First-principles data

compound, case, theory, remark, result
a-InGaZnO4 cooled at a rate of 270 × 10¹² K/s, "In atom (neighbours O at 2.12, 2.25, 2.26, 2.28 and 2.30 Å; H at 1.90 Å; nearest metal Ga at 2.99 Å; 1.9 Å from the defect) at interstitial H (charge -1; as H on metal; nearest metals In at 1.9 Å, In at 1.9 Å, Zn at 2.9 Å, Ga at 3.1 Å and Zn at 3.7 Å)", LAK on r2SCAN geometries, "such values missed their lab check, which had only other elements; a learned potential made the glass; usually not the lowest form at this charge", quadrupole coupling C_Q of ¹¹⁵In -239 MHz; field-gradient asymmetry η 0.64
interstitial F in amorphous In-Ga-Zn-O with an In:Ga:Zn atomic ratio of 4:1:1, "fluorine incorporated as fluoride, bridging two indium atoms at 2.19 and 2.25 Å, defect charge -1", r²SCAN, a learned potential made the glass, "highest harmonic wavenumber of the defect's atoms, with the host held 358 cm-1; Bader charge of that F -0.80 e"
reaction Ti(CH3CH(CH3)O)* → Ti* + CH3CH(CH3)O* on Si-terminated C49-TiSi2(021) (axes a < c < b), -, optB88-vdW//rev-vdW-DF2, the same calculation in rev-vdW-DF2 missed its lab check; the saddle has no imaginary mode on a rigid slab, activation barrier from the adsorbed reactant 1.60 eV
the aqueous cleavage of the Si-N bond of Si(NH2)2(OH)-NHSiH3 (a cluster model of silicon nitride) by water (helped by ethylenediamine), "3 further explicit waters, etchant at 1 mol/L, an alternative to the lowest path found, associative path", ωB97M-V/SMD//B3LYP-D4, this method missed its lab check; ωB97M-V's Si-N barriers are far below those from measured etch rates, Gibbs energy barrier at 25 °C (largest rise from the reactants or any minimum reached first) 65.7 kJ/mol
a-Ga-Zn-O (cation ratio Ga:Zn = 2:1), "O vacancy holding one H (charge 0; as H on metal; the missing O was bonded to 2 Ga and 1 Zn; nearest metals Zn at 1.9 Å, Ga at 2.0 Å, Ga at 2.5 Å, Ga at 2.7 Å and Ga at 3.2 Å)", LAK on r2SCAN geometries, not checked against measurements; a learned potential made the glass; this form is never the stable one in HSE06, "standard deviation of the whole ESR pattern from In, Ga and H hyperfine splittings 136.3 mT; standard deviation of the whole ESR pattern from In, Ga and H hyperfine splittings (without the nucleus that adds most) 2.7 mT; participation ratio of the spin (as a share of a cell of about 170 atoms) 0.028"
Si, "substitutional Pt neighboring an O interstitial defect (Pt_Si–O_i), charge -1, spin 1/2, about Cs symmetry, nucleus: Pt with 4 Si at 2.29 to 2.34 Å, part of the defect and with the most spin", DD-PBE0 on HSE06 geometries, sensitive to the k-mesh, net spin on the atom (in its Voronoi cell) 0.196 electrons
gaseous SnH2Br⁺, cation of: bromodihydridotin, ωB97M-V//ωB97X-D3(BJ), -, ground-state spin multiplicity 1
gas-phase dissociative electron attachment e⁻ + AlMe2(vinyl) → AlMe2⁻ + C2H3, -, r2SCAN-D4//ωB97X-D3(BJ), not checked against measurements, thermochemical threshold energy at 0 K 2.90 eV
HfBr4 adsorbed on bare W(110), "coverage 0.88 per nm², intact", r2SCAN+rVV10, "at best metastable, as a reacted form is lower in r2SCAN+rVV10", shortest bond from adsorbate Br to surface W 2.75 Å; shortest bond from adsorbate Hf to surface W 2.53 Å; largest change in Br-Hf bond length on adsorption 0.262 Å
amorphous In-Ga-Zn-O (In:Ga:Zn = 2:2:1), "H atom (of a hydroxyl; nearest O at 0.988 and 1.91 Å; its O has Ga at 1.99 Å (which has 4 O), In at 2.24 Å (6 O), In at 2.25 Å (6 O)) at interstitial H (charge +1; as a hydroxyl; nearest metals In at 2.6 Å, Ga at 2.6 Å, In at 2.7 Å, Ga at 2.7 Å and Ga at 3.0 Å)", HSE06 on r2SCAN geometries, "such values missed their lab check, which had only other elements; a learned potential made the glass", quadrupole coupling C_Q of ²H 0.232 MHz; field-gradient asymmetry η 0.05
polar orthorhombic (Pca21) ZrO2 with Ba on 3.12% of the cation sites and compensating vacancies on 1.56% of the O sites, "(111) film at 0% biaxial strain, one quasi-random Zr31BaO63 cell, uniform polarization reversal with the polar and spacer layers swapping roles", r2SCAN+rVV10, -, mean travel of the anions relative to the cations 0.538 Å; effective charge of an anion over its travel -1.97 e
free pair of neutral calcium and antimony atoms, "lowest electronic state obtained, classical binary collision, repulsive part of the potential only, calcium on antimony at rest, incident energy in the lab frame", scalar-relativistic r2SCAN, not checked against measurements, nuclear stopping cross section (at 133 eV) 238 eV Å²; nuclear stopping cross section (at 399 eV) 422 eV Å²; nuclear stopping cross section (at 1329 eV) 712 eV Å²; nuclear stopping cross section (at 3987 eV) 1060 eV Å²